F7 Fr3 Pu1 (Cm) was studied in r2SCAN+U, where its magnitude of the Pu spin magnetic moment with spin-orbit coupling equals 3.37 Bohr magnetons and its total spin magnetic moment with spin-orbit coupling equals 3.85 μB per formula unit.
Within r2SCAN+U, H6 N2 Ni1 O6 V2 (Pnma) is found to have an average Bader charge of Ni of 1.38 e, an average Bader charge of V of 2.28 e, an average Bader charge of O of -1.03 e, an average Bader charge of N of -1.13 e and an average Bader charge of H of 0.42 e.
Al3 Cu1 Mn2 (P4/mmm) was studied in r2SCAN meta-GGA, where its C11 equals 202 GPa, its C12 equals 54.0 GPa, its C13 equals 89.9 GPa, its C33 equals 131 GPa, its C44 equals 116 GPa and its C66 equals 92.9 GPa.
Cl3 Li13 N10 P4 (Fm-3m) was studied in r2SCAN meta-GGA, where its Pugh ratio (K/G) equals 1.76, its longitudinal sound velocity equals 7.44 km s⁻¹, its speed of sound (transverse waves) equals 4.23 km s⁻¹, its mean acoustic wave velocity equals 4.70 km s⁻¹, its θ_D equals 628 K and its minimum lattice thermal conductivity κ_min equals 1.8 W/mK.
Within r2SCAN meta-GGA, Al2 V1 Zn1 (P4/mmm) is found to have an intensity reflection coefficient at 450 nm of 47 %, an intensity reflection coefficient at 550 nm of 48 %, an intensity reflection coefficient at 633 nm of 53 % and an intensity reflection coefficient at 650 nm of 52 %.
spinel HgCr2Se4 was studied in r2SCAN meta-GGA, where its mean atoms-in-molecules (AIM) basin volume for Hg equals 26.3 Å^3, its mean atoms-in-molecules (AIM) basin volume for Cr equals 11.0 Å^3 and its mean atoms-in-molecules (AIM) basin volume for Se equals 27.6 Å^3.
Within r2SCAN meta-GGA, Ni8 P2 Pt1 (Cm) is found to have an unscreened plasma energy of the conduction electrons of 2.66 eV, a minimum unscreened plasma energy over polarizations of 2.12 eV, an energy of the lowest plasmon mode of 18.15 eV, a plasmonic FOM (−Re ε/Im ε) at 633 nm of 0.34, a solar-weighted absorptance of an optically thick sample of 37 % and a luminous transmittance T_lum for a 10 nm thin film of 25 %.
Ba1 P1 Rb1 S4 (Pnma) was studied in r2SCAN+rVV10, where its b-axis electron effective mass equals 0.56 m_0, its m_e* along c equals 0.72 m_0 and its a-axis electron effective mass equals 0.99 m_0.
C5H11Cl3GaN (P-1) was studied in r2SCAN+rVV10, where its mean atoms-in-molecules (AIM) basin volume for N equals 10.1 Å^3, its mean atoms-in-molecules (AIM) basin volume for H equals 6.6 Å^3, its mean atoms-in-molecules (AIM) basin volume for Ga equals 10.5 Å^3, its mean atoms-in-molecules (AIM) basin volume for C equals 8.2 Å^3 and its mean atoms-in-molecules (AIM) basin volume for Cl equals 33.7 Å^3.
Within r2SCAN meta-GGA, CaScPt2 (P4/mmm) is found to have a plasma frequency ω_p of 6.33 eV, a v_F,rms of 8.31 ×10⁵ m/s, an interconnect figure of merit ρλ of 10.6 ×10⁻¹⁶ Ω m², a minimum unscreened plasma frequency of 6.28 eV, a maximum plasma energy ħω_p of 6.36 eV and a ρ_0λ along the best axis of 9.96 ×10⁻¹⁶ Ω m².
Within r2SCAN meta-GGA, Ga4 Mn3 Ni9 (P4/mmm) is found to have a shortest Ni–Ni distance of 2.46 Å, a shortest Ni–Ga bond length of 2.49 Å and a shortest Mn–Ni bond length of 2.51 Å.
Ca1 Si1 Sr1 (P-62m) was studied in r2SCAN meta-GGA, where its 3p orbital population per Si atom (occupied states) equals 4.4 and its Si 3p-band center vs. E_F (occupied states) equals -1.39 eV.